Compound	Symmetry	Case	Theory	Remark	Result
dissociative electron ionisation of an isolated BClBr molecule into BBr⁺, atomic chlorine and 2 outgoing electrons	-	-	r2SCAN-D4//ωB97X-D3(BJ)	not checked against measurements	0 K thermochemical limit for the reaction 13.28 eV
In-Ga-Zn oxide (amorphous, 10:1:1 metal atomic ratio)	-	Ga atom (neighbours O at 1.80, 1.83 and 1.87 Å; nearest metal Zn at 3.13 Å; 1.9 Å from the defect) with the most spin in its sphere at an O vacancy (charge +1; the missing O was bonded to 3 In and 1 Ga; nearest metals Ga at 1.9 Å, In at 2.3 Å, In at 2.5 Å, In at 2.8 Å and In at 3.5 Å)	r2SCAN	a learned potential made the glass; this form is never the stable one in HSE06	spin-up minus spin-down s-electron count in the atomic PAW sphere 0.068 electrons; p-electron spin moment of the atom within its PAW sphere 0.091 electrons; d component of the site-projected spin magnetisation (PAW sphere) 0.007 electrons
wurtzite Al0.67Sc0.33N with Ca on 8.33% of the cation sites and O on 8.33% of the anion sites	-	stress-free, one quasi-random Al28Sc16Ca4N44O4 cell, single domain	r2SCAN	the same calculation in r2SCAN+rVV10 missed its lab check	d33 piezoelectric coefficient 22.3 pm/V; d31 piezoelectric coefficient -8.5 pm/V; d15 piezoelectric coefficient -3.4 pm/V; effective piezoelectric coefficient d33,f of a clamped film along c 11.58 pm/V
Si(100)-(2×1), with one Cl on each dimer atom	-	surface Si atom (bonded to 3 Si, and to N of the adsorbate; 1.7 Å below the adsorbate-free surface's top heavy atom) beside reacted Zr(NMe2)4 (split into C6H18ClN3Zr (with Cl from the slab, with no bond to the surface) and C2H6N (on Si)), coverage 0.85 per nm²	HSE06 ΔSCF on r2SCAN+rVV10 geometries	its lab check passed, but had no case like this; other products may be lower	Si 2p3/2 XPS binding energy referred to the vacuum level of the surface before adsorption and calibrated to a single measured peak 105.86 eV; Si 2p3/2 binding energy shift relative to the substrate peak 0.79 eV
gaseous GaHBr2⁻	-	doublet, anion of: dibromohydridogallium	ωB97X-D3(BJ)	-	charge on the Ga atom from Hirshfeld population analysis (HPA) 0.01 e; charge on the H atom from Hirshfeld population analysis (HPA) -0.18 e; Hirshfeld charge on each Br atom -0.41 e; Hirshfeld ρs(Ga) 0.70; Hirshfeld ρs(H) 0.11; Hirshfeld spin population on each Br atom 0.10
the gas-phase ligand exchange MoF6 + TiCl4 → MoClF5 + TiCl3F	-	-	ωB97M-V//ωB97X-D3(BJ) (ωB97X-V for some structures)	not checked against measurements	enthalpy of the singlet transition state for step 1 of 2 relative to the separated reactants at 298 K 38.9 kJ mol⁻¹
interstitial O at the asymmetric 53° GB in hexagonal close-packed Ru with boundary planes (12 -10 -2 3)/(-4 -6 10 13)	-	site ranked 153 of 161 from the most stable by a learned potential, 0.77 solute atoms per nm²	PBEsol	not checked against measurements	segregation energy E_seg, referenced to the lowest-energy site in bulk Ru (negative means segregation is favorable) 0.39 eV
hydroxylated m-ZrO2(-111) with 4.5 bridging OH/nm²	-	reaction Ru(PhEt)(Et-chd) → Ru(PhEt)* + Et-chd (Ru(PhEt)(Et-chd) = (1-ethyl-1,4-cyclohexadiene)(ethylbenzene)ruthenium), 1.33 nm² cell	rev-vdW-DF2//r2SCAN+rVV10	r2SCAN+rVV10 missed its lab check on barriers; a lower path may exist; a structure isn't fully relaxed	reaction barrier from the adsorbed state 2.36 eV; energy of the transition state with respect to the separated reactants 1.48 eV
the gas-phase dissociative electron attachment e⁻ + Rh(C2H4)2 → Rh(C2H4)⁻ + C2H4	-	-	PBE0-D3(BJ)//ωB97X-D3(BJ)	not checked against measurements	0 K thermochemical limit for the reaction 1.05 eV
YWC2	Pnma	r2SCAN structure, axes b < a < c	LAK + Boltzmann transport with a constant relaxation time	the same calculation in r2SCAN missed its lab check on Hall coefficients for a constant mean free path; the mean Hall coefficient's sign depends on the scattering that is assumed; so anisotropic that a polycrystal's value can lie far from the mean	low-field ordinary Hall constant at 295 K for a field applied along the a direction (positive if hole-like) 1.59 ×10⁻¹⁰ m³/C; ordinary RH at 295 K (H ∥ b, low-field limit, negative if electron-like) -9.83 ×10⁻¹⁰ m³/C; low-field ordinary Hall coefficient RH at 295 K for B ∥ c 6.78 ×10⁻¹⁰ m³/C; orientationally averaged weak-field ordinary Hall coefficient at 295 K -0.485 ×10⁻¹⁰ m³/C
unsupported 5-cation-layer (111) slab cleaved from ferroelectric o-HfO2 (Pca21)	-	polar axis c, with 3 HCl taken up on each face per 45 Å² cell	one-shot HSE06 on r2SCAN+rVV10 orbitals and geometries	this method missed its lab check; sensitive to the arrangement of H; the k-mesh can miss a band edge	ionization energy from the bulk VBM at the positive polar surface 8.27 eV; depth of the bulk valence band maximum below the vacuum level of the negative polar face 9.96 eV
otherwise hydrogen-terminated Si(001) 2x1 surface	-	reaction BH2* + H* → BH* + H2(g) (elimination from an adsorbed fragment; the group's H leaves with the other site's H) at neighbouring atoms of two dimers in one row (Ge-BH2 and Ge-H), 2.36 nm² cell	r2SCAN+rVV10	not checked against measurements; a lower path may exist; other bonds change too; the path's product lies well above the lowest; the surface rearranged as it relaxed	reverse reaction barrier relative to the adsorbed product state 0.90 eV
a single Fe adatom on monolayer MoS2	-	-	HSE06+D3(BJ)//r2SCAN+rVV10	the same calculation in r2SCAN+rVV10 missed its lab check on metal adatoms	adsorption energy relative to the free atom (negative = bound) -1.181 eV
an O vacancy near the interface of amorphous Al2O3 on amorphous InGaZnO4	-	6.4 Å into the amorphous InGaZnO4 from interface 1, total charge 0, reaction: the O vacancy + H2 → 2 H on its cations	r2SCAN + transition-state theory with a kT/h prefactor	one path at one site in one model; an end point may not be fully relaxed; more than one step, with one saddle converged; the path dips below its end; not checked against measurements	log10 kr (s⁻¹, ZPE-corrected, T = 125 °C) 2.4; log10 kr (s⁻¹, ZPE-corrected, T = 400 °C) 6.9
isolated system of one neutral cobalt atom and one neutral rhenium atom	-	lowest electronic state found, relative to the separate atoms	scalar-relativistic ωB97M-V	not checked against measurements	E_int at R = 0.7 Å 710.5 eV; E_int at R = 0.8 Å 395.1 eV; E_int at R = 0.9 Å 227.3 eV
Ce_Hf point defect in Pca21-HfO2, located at the 90° domain wall (head-to-tail configuration, wall plane (011))	-	a twin that exchanges b and c, by the operation (a,c,b), charge 0, defect at (0, 0, 0) of the non-polar parent's cell, one defect per 74 Å² of wall, wall moving with oxygen staying in its cation tetrahedron	r2SCAN on r2SCAN+rVV10 geometries	not checked against measurements	energy barrier for moving the defect-free domain wall over the same wall area 0.064 eV
amorphous indium zinc oxide with an atomic In:Zn ratio of 1:3	-	O atom (bonded to 3 In and 1 Zn; 2.63 Å from the defect) at an O vacancy holding two H (charge +2; as one H on metal and a hydroxyl; the missing O was bonded to 1 In and 3 Zn; nearest metals Zn at 2.0 Å, Zn at 2.3 Å, Zn at 2.4 Å, In at 2.4 Å and Zn at 3.2 Å)	LAK on r2SCAN geometries	such values missed their lab check; a learned potential made the glass; the sign means little, as η is near 1	¹⁷O C_Q 3.06 MHz
polar orthorhombic (Pca21) Hf0.5Zr0.5O2 with Al on 6.25% of the cation sites and compensating vacancies on 1.56% of the O sites	-	(001) film at -3% biaxial strain, one quasi-random Hf15Zr15Al2O63 cell, uniform polarization reversal through the tetragonal structure	r2SCAN	not checked against measurements	barrier height for polarization switching 72.7 meV per formula unit; energy of the switched state relative to the initial state, with the dopant sites unchanged 41.6 meV per formula unit; spontaneous polarization Ps (half the switched charge along c) 53.2 μC cm⁻²
Mo(C5H5)(CO)3H as a crystalline solid	-	molecular crystal, space group P21/c, 4 formula units per primitive cell	r2SCAN+rVV10//rev-vdW-DF2	the same calculation in rev-vdW-DF2 missed its lab check on differences between like compounds	electronic sublimation energy (no vibrational corrections) 91.4 kJ mol⁻¹; heat of sublimation at 298 K 86.1 kJ mol⁻¹
the gas-phase reaction Al(N(CH3)2)2I → AlH(N(CH3)2)I + CH3NCH2	-	-	CCSD(T)//PBE0-D3(BJ)	the same calculation in ωB97M-V missed its lab check on main-group barriers	Eyring activation enthalpy at 298 K (single step) 177.2 kJ mol⁻¹
Cu	Fm-3m	adsorbed atomic Cl on the (111) surface, unreconstructed, with the A step (close-packed, with a square microfacet), on the vicinal (557) surface with terraces 12.4 Å wide, one Cl per 7.6 Å of step, with Cl at the step, in an fcc hollow, bonded to 1 Cu of the step's edge and 2 Cu of the terrace	PBEsol	not checked against measurements; on a coarse k-mesh; may be a saddle	energy relative to the most stable step site 0.23 eV
polar orthorhombic (Pca21) HfO2 with Be on 6.25% of the cation sites and compensating vacancies on 3.12% of the O sites	-	stress-free, one quasi-random Hf30Be2O62 cell, uniform polarization reversal with the polar and spacer layers swapping roles	r2SCAN	not checked against measurements; another path to the same state is lower	barrier height for polarization switching 50.3 meV per formula unit
wz-AlN with a cation-site Dy concentration of 8.33%	-	stress-free, one quasi-random Al44Dy4N48 cell, lowest unconstrained path found for polarization reversal in 48 formula units	r2SCAN+rVV10	not checked against measurements	barrier height for polarization switching 73.4 meV per formula unit
cyclo[CCHCHCHCHCH]_ad + O_ad → cyclo[CCCHCHCHCH]_ad + OH_ad on the (211) surface of Ir	-	-	harmonic transition-state theory on r2SCAN+rVV10//rev-vdW-DF2	the same calculation in rev-vdW-DF2 missed its lab check on barriers	log10(kf/s⁻¹) at 200 °C, per site at unit coverages -5.3; log10(kf/s⁻¹) at 300 °C, per site at unit coverages -2.1; log10(kf/s⁻¹) at 400 °C, per site at unit coverages 0.2; lg(k_rev/s⁻¹) at 300 °C, site-normalised, unit coverages 0.9